First-principles data

Q: What does B3LYP-D4/C-PCM give for the second transition state in the aqueous cleavage of the Si-H bond of Si(SiH3)(OH)2-H (a cluster model of silicon) by water (helped by H3PO4) (3 further explicit waters, etchant at 1 mol/L, associative path; at this point: Si-H breaks and H transfer)?
A: The length of the Si–H bond to the leaving group is 1.677 Å and the magnitude of the imaginary vibrational frequency is 740 1/cm.

Task: estimate the B3LYP-D4/C-PCM result for the second transition state in the aqueous cleavage of the Si-H bond of Si(SiH3)2F-H (a cluster model of silicon) by water (helped by NH3) (3 further explicit waters, etchant at 1 mol/L, associative path; at this point: Si-H breaks and H transfer).
Answer: length of the Si–H bond to the leaving group 1.953 Å and magnitude of the imaginary vibrational frequency 921 1/cm

Task: estimate the B3LYP-D4/C-PCM result for the first transition state in the aqueous cleavage of the Si-H bond of Si(SiH3)3-H (a cluster model of silicon) by HF2⁻ (no further explicit waters, etchant at 1 mol/L, associative path; at this point: Si-F forms).
Answer: length of the Si–H bond to the leaving group 1.502 Å, magnitude of the imaginary vibrational frequency 344 1/cm, incipient Si–F bond length 1.783 Å and forming bond–leaving group bond angle 90 deg

Task: estimate the B3LYP-D4/C-PCM result for the intermediate in the aqueous cleavage of the Si-H bond of SiH(GeH3)(OH)-H (a cluster model of SiGe) by HF2⁻ (3 further explicit waters, etchant at 1 mol/L, associative path; at this point: adduct).
Answer: length of the Si–H bond to the leaving group 1.485 Å, interatomic distance between Si and F in the new bond 1.833 Å and angle of the new bond relative to the bond to the leaving group 88 deg

Task: estimate the B3LYP-D4/C-PCM result for the second transition state in the aqueous cleavage of the Si-H bond of Si(SiH3)3-H (a cluster model of silicon) by OH⁻ (no further explicit waters, etchant at 1 mol/L, associative path; at this point: Si-H breaks and H transfer).
Answer: length of the Si–H bond to the leaving group 2.433 Å and magnitude of the imaginary vibrational frequency 330 1/cm

Q: What does B3LYP-D4/C-PCM give for the fourth transition state in the aqueous cleavage of the Si-H bond of SiH2(NH2)-H (a cluster model of hydrogen-rich nitride or polysilazane) by OH⁻ (3 further explicit waters, etchant at 1 mol/L, associative path; at this point: Si-H breaks)?
A: The length of the Si–H bond to the leaving group is 2.293 Å and the magnitude of the imaginary vibrational frequency is 373 1/cm.

Task: estimate the ωB97X-D3(BJ) result for SiHCl(CH3)2 + SiH4 → SiH2ClCH3 + SiH3CH3 (gas-phase ligand exchange).
Answer: Si–H internuclear separation for the new bond in the first-listed product 1.48 Å, Si-H Mayer BO (bond formed, product 1) 0.95, partial atomic charge (Hirshfeld) on Si in product 1 0.35 e, length of the newly formed Si–C bond in the second product 1.87 Å, Mayer bond order (MBO) of the newly formed Si–C bond in the second product 1.10 and Hirshfeld charge of the silicon atom in the second product 0.31 e

Q: What does B3LYP-D4/C-PCM give for the third transition state in the aqueous cleavage of the Si-H bond of Si(SiH3)F2-H (a cluster model of silicon) by OH⁻ with N(CH3)4⁺ (3 further explicit waters, etchant at 1 mol/L, its parts already together, associative path; at this point: 2 H transfers)?
A: The length of the Si–H bond to the leaving group is 5.231 Å and the magnitude of the imaginary vibrational frequency is 1186 1/cm.

Q: What does B3LYP-D4/C-PCM give for the first transition state in the aqueous cleavage of the Si-H bond of Si(SiH3)2F-H (a cluster model of silicon) by water (helped by H3PO4) (3 further explicit waters, etchant at 1 mol/L, associative path; at this point: Si-O forms)?
A: The length of the Si–H bond to the leaving group is 1.518 Å, the magnitude of the imaginary vibrational frequency is 100 1/cm, the incipient Si–O bond length is 1.965 Å and the forming bond–leaving group bond angle is 80 deg.

Task: estimate the B3LYP-D4/C-PCM result for the first transition state in the aqueous oxidation of the Si-H bond of SiF3-H by H2O2 with HF (3 further explicit waters, etchant at 1 mol/L, its parts already together, multistep oxidation; at this point: Si-O forms and H transfer).
Answer: length of the Si–H bond to the leaving group 1.456 Å, magnitude of the imaginary vibrational frequency 93 1/cm, incipient Si–O bond length 2.105 Å and forming bond–leaving group bond angle 82 deg

Task: estimate the ωB97X-D3(BJ) result for the gas-phase reaction SiH(OCH3)3 + H2 → SiH2(OCH3)2 + CH3OH.
Answer: Si–H internuclear separation for the new bond in the first-listed product 1.48 Å, Si-H Mayer BO (bond formed, product 1) 0.95, partial atomic charge (Hirshfeld) on Si in product 1 0.44 e, length of the newly formed H–O bond in the second product 0.96 Å and Mayer bond order (MBO) of the newly formed H–O bond in the second product 0.98

Q: What does ωB97X-D3(BJ) give for the reactant complex of the gas-phase oxidative addition Ru(tmm)(CO)2 + SiHCl3 → RuH(SiCl3)(tmm)(CO)2 (singlet; tmm: trimethylenemethane)?
A: The Si–H separation for the bond that undergoes scission in the reaction is 1.46 Å, the Mayer bond order (MBO) of the Si–H bond cleaved during the reaction is 0.95, the Ru-Si internuclear distance for the bond formed in going from reactants to products is 3.47 Å, the bond order (Mayer) of the Ru–Si bond formed on going from reactants to products is 0.04, the Ru-H internuclear distance for the bond formed in going from reactants to products is 3.39 Å and the bond order (Mayer) of the Ru–H bond formed on going from reactants to products is 0.00.

Q: What does B3LYP-D4/C-PCM give for the intermediate in the aqueous oxidation of the Si-H bond of Si(OH)3-H by H2O2 with HF (3 further explicit waters, etchant at 1 mol/L, its parts already together, multistep oxidation; at this point: adduct)?
A: The length of the Si–H bond to the leaving group is 1.485 Å.

Task: estimate the ωB97X-D3(BJ) result for an intermediate species in the gas-phase formation of GeH3SiCl3 from SiHCl3 and GeH2 via insertion (singlet, containing both reactant and product bonds, off the reaction pathway).
Answer: Si–H separation for the bond that undergoes scission in the reaction 1.88 Å, Mayer bond order (MBO) of the Si–H bond cleaved during the reaction 0.30, Si-Ge internuclear distance for the bond formed in going from reactants to products 2.44 Å, bond order (Mayer) of the Si–Ge bond formed on going from reactants to products 0.69, Ge-H internuclear distance for the bond formed in going from reactants to products 1.63 Å and bond order (Mayer) of the Ge–H bond formed on going from reactants to products 0.65

Task: estimate the B3LYP-D4/C-PCM result for the second transition state in the aqueous cleavage of the Si-H bond of SiH(GeH3)(OH)-H (a cluster model of SiGe) by water (3 further explicit waters, in pure water, associative path; at this point: Si-H breaks and H transfer).
Answer: length of the Si–H bond to the leaving group 1.716 Å and magnitude of the imaginary vibrational frequency 1001 1/cm